Crystal  Symmetry  System  experiment  Functional  Remark  Result
As1 Ga3 P1 Sb1(11-20) slab  P3m1  8.1 Å thin film  -  r2SCAN+D3(BJ)  doubtful: it includes the strain energy of another functional's geometry  specific surface energy 0.74 J/m²
ZnGeN2  R3m  neutral Ge vacancy, under -0.8% of biaxial strain in the (0001) plane (on the ordered crystal's own axes), 28-atom cell  undoped ZnGeN2 (orthorhombic, Pna21): band gap = 3.3 eV (direct)  PBE0  doubtful: the moment doesn't fit the electron count, so bands are partly filled on this k-mesh  calculated largest energy gap near the Fermi level 1.378 eV; calculated gap between the highest occupied and lowest unoccupied levels 0.000 eV; M_tot per cell 1.25 Bohr magnetons; maximum spin magnetic moment on a single atom 0.930 Bohr magnetons
Ga1 In1 S2  -  Va_In (q = 0) in a sheet, 36-atom supercell  -  r2SCAN  doubtful  ionization potential (IP) 6.53 eV
Ba1 Sr1  Pm-3m  -  -  revPBE  -  N(E) within ~0.4 eV of E_F 1.130 states/eV per atom